{"compound": "α-Al2O3", "space_group": "R-3c", "system": "Cu-for-Al substitution, charge 0, spin 1, about C3 symmetry, nucleus: Cu with 6 O at 1.93 to 2.00 Å, part of the defect and with the most spin", "method": "DD-PBE0 on HSE06 geometries", "remark": "not checked against measurements", "⁶³Cu quadrupole coupling constant C_Q [MHz]": 0.11}
{"compound": "amorphous Ga-Zn-O with Ga:Zn = 1:5", "system": "O atom (of a hydroxyl; neighbours Ga at 1.93 Å (which has 4 O), Zn at 2.12 Å (4 O), Zn at 2.37 Å (3 O); H at 0.979 Å; 0.98 Å from the defect) at interstitial H (charge -1; as a hydroxyl; nearest metals Zn at 2.3 Å, Zn at 2.4 Å, Ga at 2.5 Å, Zn at 2.5 Å and Zn at 2.6 Å)", "method": "DFT-r2SCAN", "remark": "not checked against measurements; a learned potential made the glass; it may ionize in a larger cell; metals trap two of the electrons, and in HSE06 such forms are almost never as stable as charge +1; includes a lasting rearrangement of the glass; without the cell's charged background, about 0.2 eV higher per unit of positive charge; with the core hole its sign may differ", "O 1s XPS binding energy shift (initial-state approximation) referenced to the mean of all O sites in the defect-free film [eV]": 0.87, "initial-state O 1s core-level binding energy shift relative to the same atom in the defect-free structure [eV]": 1.07}
{"compound": "gaseous Ta(NH2)2", "system": "name: diamidotantalum", "method": "ωB97M-V without VV10//ωB97X-D3(BJ)", "remark": "not checked against measurements", "isotropic static electronic polarizability [Å3]": 13.3}
{"compound": "wurtzite GaN with 4.17% Zn and 4.17% Hf on the cation sublattice", "system": "fully relaxed, single Ga44Zn2Hf2N48 SQS", "method": "r2SCAN+rVV10", "mean BEC of Ga perpendicular to c [e]": 2.65, "mean Z*_33 of Ga (3 ∥ c) [e]": 2.79, "mean BEC of Zn perpendicular to c [e]": 1.90, "mean Z*_33 of Zn (3 ∥ c) [e]": 1.99, "mean BEC of Hf perpendicular to c [e]": 3.38, "mean Z*_33 of Hf (3 ∥ c) [e]": 3.95}